{"compound": "Pb5SSe4", "space_group": "I4/mmm, no. 139", "system": "-2.25% biaxial strain in (110), no Poisson relaxation", "method": "PBE", "computed lowest direct band-gap energy E_dir [eV]": 0.170}
{"compound": "MgGeN2", "space_group": "P21/c, no. 14", "system": "biaxial ε∥ = +2%, (010) plane", "method": "PBEsol", "volume [Å^3/atom]": 13}
{"compound": "SnGeO2", "space_group": "P4/nmm, no. 129", "system": "+4.5% biaxial strain in (001), no Poisson relaxation", "method": "HSE06@PBE", "computed lowest direct band-gap energy E_dir [eV]": 2.496}
{"compound": "wurtzite CdSe", "system": "at the lattice parameters of CdS", "observed": "unstrained CdSe (hexagonal, P63mc): static permittivity 10.2", "method": "PBE", "remark": "doubtful", "static relative permittivity": 10}